Simulation summary

Formula & System & Method & 276 nm refractive index (RI) of the film & Optical constant k of the film at 276 nm \\
\hline
pyrochlore Y$_{2}$Pt$_{2}$O$_{7}$ & gap: HSE06, wavelength: 276, period: 100, width: 30, height: 150 & r²SCAN with the gap of HSE06, with independent particles & 3.29 & 0.29 \\